When non-polar orthorhombic (Pbcn) HfO2 with Sn on 6.25% of the cation sites (clamped to the polar phase's (001) plane at -2% biaxial strain, in its own lowest orientation, one quasi-random Hf30Sn2O64 cell) is calculated with r2SCAN+rVV10, the effective coordination of Sn atoms is 5.9, the d_mean(Sn), bond length is 2.060 Å, the effective coordination of Hf atoms is 5.8, the d_mean(Hf), bond length is 2.076 Å, the effective coordination of O atoms is 2.9 and the d_mean(O), bond length is 2.075 Å.